DFT results

Task: estimate the r²SCAN result for ZnO [P6₃mc] (wurtzite structure, in uniaxial strain normal to (10-10), lateral lattice held).
Answer: distance between the Zn-O neighbours that the load stretches most (at 15% tensile strain) 2.168 Å, distance between the Zn-O neighbours that the load stretches most (at 16.5% tensile strain) 2.221 Å, distance between the Zn-O neighbours that the load stretches most (at 18% tensile strain) 2.291 Å and distance between the Zn-O neighbours that the load stretches most (at 21% tensile strain) 2.668 Å